Calculated properties

| Compound | Symmetry | Method | Remark | Enthalpy of mixing ΔH_mix from the P3m1 end members ScGa₂AlN₄ and ScB₂AlN₄ [meV/atom] |
|---|---|---|---|---|
| Sc3Ga2B4Al3N12 | P3 | HSE06 | doubtful: it includes the strain energy of another functional's geometry | -9.445 |